formula	symmetry	theory	result	experiment
GdIrSn	P-62m	r2SCAN	volume 21.4 Å³ per atom	-
UO2F2 (uranyl fluoride)	R-3m, No. 166	r2SCAN+rVV10	bulk modulus 43 GPa	-
C40 TaSi2	P6222	r2SCAN	density 9.11 g/cm³; energy above competing phases -104 meV/atom; cohesive energy 6.22 eV/atom; states at Fermi level 0.31 per eV per atom	density 9.072 g/cm³ (CrSi2 type (C40), X-ray density)
H3PO2	P2_1, No. 4	r2SCAN+D4	volume 9.6 Å³ per atom	-
CuCdO2	I4/mcm, No. 140	r2SCAN	formation energy -0.93 eV per atom	-
TaCo2B4	Immm, No. 71	r2SCAN	density 9.72 g/cm³; cohesive energy 6.50 eV/atom; states at Fermi level 0.24 per eV per atom	-
LiNbO3-type FeScO3	R3c, No. 161	r2SCAN+U	largest altermagnetic splitting 0.14 eV; lead of the best altermagnetic order over the best other 53.1 meV per magnetic atom	-
Li4MgNi3O8	R-3m, No. 166	r2SCANh	density 4.48 g/cm³	-